Calculations on H2 adsorbed on a full inhibitor layer of 1-hexyne (bound by BuCCH → C6H9* + ½ H2; 5.6 per nm²) on clean (100)-oriented TiN surface (1.78 nm² supercell, gas pressure 10 Pa) with transition-state theory on optB88-vdW//r2SCAN+rVV10 (remark: r2SCAN+rVV10 missed its lab check on layers' densities and losses; may be too slow, as its settled product isn't used) yield a log₁₀ of the equilibrium fractional surface coverage of the undissociated molecule at 250 °C, reactions excluded of -7.7.